Computed values

When BaSb2O6 (space group P-31m) (biaxially strained by +1.6% in the (0001) plane) is calculated with SevenNet-0 (machine-learned potential), the strain energy is 5.777 meV per atom and the average in-plane stress (σ_xx + σ_yy)/2 (tensile > 0) is 3.497 GPa. When HfY2SiO7 (space group Cm) (+1% strain along the [001] axis, no transverse cell relaxation) is calculated with DFT (LDA), the strain energy is 0.479 meV per atom and the σ_uniaxial (tensile > 0) is 1.466 GPa. When Ni3Sb (space group Pmmn) (+2% axial strain in the [001] direction) is calculated with PET-OMAD-S (machine-learned potential), the strain energy is 2.170 meV per atom and the σ_uniaxial (tensile > 0) is 2.832 GPa. We ran DFT-PBEsol on Al8BC5 (space group R-3m) (+0.8% axial strain in the [0001] direction) and found that its strain energy is 0.638 meV per atom and its σ_uniaxial (tensile > 0) is 2.215 GPa. When Ni5Lu (space group P6/mmm) ([0001], [11-20] shear strain component = +2.25%) is calculated with SevenNet-l3i5 (machine-learned potential), the strain energy is 1.343 meV per atom and the shear stress is 1.448 GPa. When TiZrHf2O8 (space group P-42m) (biaxially strained by -2.4% in the (001) plane) is calculated with PW91, the strain energy is 17.21 meV per atom and the average in-plane stress (σ_xx + σ_yy)/2 (tensile > 0) is -10.89 GPa. When Sn2GeSi (space group Pm) (-3% axial strain in the [001] direction) is calculated with DFT (LDA), the strain energy is 8.289 meV per atom and the σ_uniaxial (tensile > 0) is -3.238 GPa. We ran MACE-MPA-0 (machine-learned potential) on austenitic GaMnNi2 (biaxially strained by +4.5% in the (111) plane) and found that its strain energy is 49.40 meV per atom and its average in-plane stress (σ_xx + σ_yy)/2 (tensile > 0) is 12.97 GPa. We ran DFT (LDA) on MgSiO3 (space group C2/m) (biaxially strained by -1.5% in the (100) plane) and found that its strain energy is 5.434 meV per atom and its average in-plane stress (σ_xx + σ_yy)/2 (tensile > 0) is -5.787 GPa. We ran PBE+D3(BJ) on ScSbSe2Te (space group R3m) (biaxially strained by +0.8% in the (0001) plane) and found that its strain energy is 0.843 meV per atom and its average in-plane stress (σ_xx + σ_yy)/2 (tensile > 0) is 0.714 GPa. We ran MACE-MPA-0 (machine-learned potential) on Al5InN6 (space group P3m1) ([0001], [11-20] shear strain component = +1.8%) and found that its strain energy is 0.837 meV per atom and its shear stress is 1.303 GPa. When Zn2CdS2Se (space group I-4m2) (+2% axial strain in the [100] direction) is calculated with DFT-PBEsol, the strain energy is 1.783 meV per atom and the σ_uniaxial (tensile > 0) is 1.399 GPa. When Ge15Si (space group P3m1) (+2.4% biaxial strain in the (0001) plane, other dimensions held) is calculated with Tersoff (force field), the strain energy is 14.94 meV per atom and the average in-plane stress (σ_xx + σ_yy)/2 (tensile > 0) is 4.240 GPa. We ran DFT-PBE on ZnMgF4 (space group Cmmm) (-1.6% axial strain in the [010] direction) and found that its strain energy is 1.530 meV per atom and its σ_uniaxial (tensile > 0) is -2.584 GPa. When InGaAl2O6 (space group R3) (-3.6% biaxial strain in the (10-10) plane, other dimensions held) is calculated with DFT (LDA), the strain energy is 42.16 meV per atom and the average in-plane stress (σ_xx + σ_yy)/2 (tensile > 0) is -21.16 GPa. When HfZr3O8 (space group Pmm2) (+1.5% strain along the [100] axis, no transverse cell relaxation) is calculated with SevenNet-l3i5 (machine-learned potential), the strain energy is 2.669 meV per atom and the σ_uniaxial (tensile > 0) is 4.841 GPa.